{"formula": "SrO", "sg": "Fm-3m", "case": "cleavage on the (111) plane, cut between atomic planes 1.49 Å apart, with Sr outermost on one side and O on the other", "xc": "r2SCAN", "remark": "may depend on the slab's thickness", "largest atomic magnetic moment (rigidly separated, far apart) [μB]": 0.83}
{"formula": "hydroxylated m-HfO2(-111) with 2.3 terminal and 2.3 bridging OH groups per nm²", "case": "band of the Hf-O stretch of OH bonded to Hf and Ru (one mode per cell) at the reacting site after the step O-H* + Ru(EtCp)(dmpd) → O-Ru(EtCp)* + Hdmpd (dmpd = 2,4-dimethylpentadienyl), simulation cell of 1.3 nm²", "xc": "PBEsol", "remark": "the product may have lower forms", "mean length of the stretching bonds [Å]": 2.076}
{"formula": "wurtzite gallium nitride", "case": "Li replacing Ga paired with Si replacing Ga, charge 0, spin 1/2, about Cs symmetry, nucleus: Ga with 4 N at 1.93 to 1.96 Å, 1.94 Å from the atom with the most spin, mean of 2 alike", "xc": "PBEsol on HSE06 geometries", "remark": "the isotropic part lacks core polarization", "isotropic ⁶⁹Ga hyperfine coupling a [MHz]": -68.7, "axial ⁶⁹Ga hyperfine coupling b (A∥ = a + 2b) [MHz]": 1.83}
{"formula": "amorphous In-Ga-Zn oxide (In:Ga:Zn = 1:1:2)", "case": "O atom (bonded to 2 Ga and 1 Zn; 1.82 Å from the defect) at interstitial H (charge -1; as a hydroxyl; nearest metals Zn at 2.5 Å, Ga at 2.5 Å, Zn at 2.6 Å, Ga at 2.7 Å and Zn at 2.8 Å)", "xc": "HSE06 on r²SCAN geometries", "remark": "such values missed their lab check; a learned potential made the glass; metals trap two of the electrons, and in HSE06 such forms are almost never as stable as charge +1; includes a lasting rearrangement of the glass", "quadrupole coupling C_Q of ¹⁷O [MHz]": 4.97}
{"formula": "all-amorphous HfO2-on-InGaZnO4 stack", "case": "O atom (bonded to 1 Ga at 1.84 Å and 2 In at 2.12 to 2.17 Å; 5.5 Å from the defect's centre; 3.4 Å into the amorphous InGaZnO4 from the other interface) at an O vacancy (charge 0; 6.5 Å into the amorphous InGaZnO4 from the interface) in a stack", "xc": "HSE06 ΔSCF", "remark": "atoms' shifts narrowly missed their lab check; one small model of the interface", "core-level O 1s binding-energy shift (relative to the mean line inside the amorphous InGaZnO4 without the defect) [eV]": -0.03}
{"formula": "amorphous In-Ga-Zn oxide (In:Ga:Zn = 1:4:1)", "case": "Ga atom (bonded to 4 O; 2.57 Å from the defect) at interstitial H (charge -1; as a hydroxyl; nearest metals Zn at 2.4 Å, Ga at 2.5 Å, Zn at 2.6 Å, Ga at 2.6 Å and In at 3.1 Å)", "xc": "LAK on r²SCAN geometries", "remark": "such values missed their lab check; a learned potential made the glass; metals trap two of the electrons, and in HSE06 such forms are almost never as stable as charge +1; includes a lasting rearrangement of the glass; the sign means little, as η is near 1", "quadrupole coupling C_Q of ⁷¹Ga [MHz]": 16.6}
{"formula": "alpha-quartz silica", "sg": "P3_221", "case": "Ge replacing Si paired with interstitial Cu, charge +2, spin 1/2, about C1 symmetry, nucleus: Cu with 4 O at 1.88 to 2.24 Å, part of the defect and with the most spin", "xc": "PBEsol on HSE06 geometries", "remark": "transition-metal guests' couplings missed their lab check; much of the isotropic part may be the PAW potential's error; the orbital term is left out, and may be large", "isotropic ⁶³Cu hyperfine coupling a [MHz]": 172}
{"formula": "(0001) face of beta-Si3N4 carrying 6.0 NH2 sites and 6.0 NH sites per nm²", "case": "band of the antisymmetric Hf-N stretch of N bonded to two C and Hf (mixed with the rock of CH3 bonded to N; one mode per cell) at the reacting site after the step N-H* + Hf(NMe2)4 → N-Hf(NMe2)3* + HNMe2, simulation cell of 1.5 nm²", "xc": "rev-vdW-DF2", "remark": "not checked against measurements; the product may have lower forms; less sure, as it couples to atoms that were held", "infrared intensity (per cell, field normal to the surface) [km/mol]": 6.9}
{"formula": "H/Ge(111) at a coverage of one H on every top-layer Ge atom", "case": "etch step (*Ge)SiH3 → *GeH + SiH2(g) (SiH2 leaving), in-plane cell area of 1.25 nm²", "xc": "r²SCAN+rVV10", "length of the new Ge-H bond in the product [Å]": 1.54}
{"formula": "amorphous Si2N2O surface with 1.7 NH2/nm², 3.4 OH/nm² and 3.4 NH/nm²", "case": "etch step (*NH)2(*O)SiF + HF(g) + HF(g) → (*NH)(*O)SiF2 + *NH2 + HF(g) (HF breaking the Si-N back bond, with a second HF as the proton's relay), site: Si, initial bonds (Å): F 1.59, O 1.64, N 1.69, N 1.71, bond broken: 1.71 Å, cell area: 1.18 nm²", "xc": "HSE06-D3(BJ)//r²SCAN+rVV10", "remark": "r2SCAN+rVV10 missed its lab check on barriers; a higher saddle may lie on the way; a proton is already shared or passed in the adsorbed state; its edge-sharing tetrahedra may be unusually reactive; one patch of a glass that a learned potential made; one site of one small amorphous model; the saddle covers only a later part of the step; the saddle covers only part of the step; the surface is metastable, as it has a lower form", "activation barrier (from the adsorbed state) [eV]": 0.90}
{"formula": "the reaction Rh(acac)(cod)* → Rh(cyclo[CH2CH2CHCHCH2CHCHCH])(acac)* + H* on Rh(111) precovered with 5.1 O per nm²", "case": "1.57 nm² cell, acac: acetylacetonate, cod: 1,5-cyclooctadiene", "xc": "RPBE//rev-vdW-DF2", "energy of the transition state less that on the clean surface, both relative to the gas [eV]": 1.38}
{"formula": "TiO2(001) (anatase, hydroxylated, terminal OH at 4.7 nm⁻²)", "case": "surface O atom (bonded to 2 Ti, and to Cl of the adsorbate; 0.9 Å below the adsorbate-free surface's top heavy atom) beside intact adsorbed ClF3, surface coverage 0.78 nm⁻²", "xc": "r²SCAN ΔSCF on r²SCAN+rVV10 geometries", "remark": "its lab check passed, but had no case like this; the real surface's full reconstruction is left out; partly dissociated, with a bond stretched by over 18%", "core-level O 1s binding energy (from the vacuum level of the adsorbate-free surface, calibrated to one measured line) [eV]": 536.96, "core-level O 1s binding-energy shift (relative to the substrate's own line) [eV]": 1.31, "initial-state part of the O 1s shift (relative to the substrate's own line) [eV]": 1.02, "final-state (screening) part of the O 1s shift (relative to the substrate's own line) [eV]": 0.29}
{"formula": "AlN (wurtzite), Ca content 8.33% and Ti content 8.33% of cation sites", "case": "(0001) layer under equibiaxial strain of +1%, one Al40Ca4Ti4N48 special quasi-random cell, domain-wall-free polarity inversion through the h-BN-like layered structure", "xc": "HSE06 on r²SCAN+rVV10 geometries", "calculated band gap (at the transition state) [eV]": 2.1}
{"formula": "adsorbate-free RuAl(110)", "case": "ordered monolayer of the sulfonic acid C10H5F17O3S (R-SO3H → RSO3* + ½ H2, R = 1H,1H,2H,2H-perfluorodecyl), packing density 2.28 molecules/nm², 2 per supercell", "xc": "rev-vdW-DF2", "remark": "not checked against measurements; r2SCAN+rVV10's magnetism here may be an artefact", "reaction energy per molecule (from the uncoated surface and the gas, negative if favourable) [eV]": -2.24, "reaction energy per area (from the uncoated surface and the gas, negative if favourable) [eV/nm²]": -5.1, "work function of the uncoated surface [eV]": 4.95}
{"formula": "α-Al2O3(1-102) (hydroxylated, terminal OH: 4.1 nm⁻², bridging OH: 4.1 nm⁻²)", "case": "gain peak (mostly the antisymmetric C-H stretch of CH3 bonded to Si; the lower in wavenumber of 2 such) in the infrared difference spectrum (after less before, reacting groups only, field normal to the surface, 20 cm-1 line width) of the step O-H* + SiMe3(NMe2) → O-SiMe3* + HNMe2, simulation cell of 1.2 nm²", "xc": "r²SCAN+rVV10", "remark": "not checked against measurements; the product may have lower forms", "infrared intensity gained (per cell, as that of one line of the same height) [km/mol]": 4.5}
{"formula": "amorphous gallium zinc oxide with an atomic Ga:Zn ratio of 1:2", "case": "O atom (bonded to 1 Ga and 3 Zn at 1.87 to 2.05 Å), no defects, quench #5", "xc": "r²SCAN with semicore states", "remark": "such values missed their lab check; a learned potential made the glass", "quadrupole coupling C_Q of ¹⁷O [MHz]": -3.13}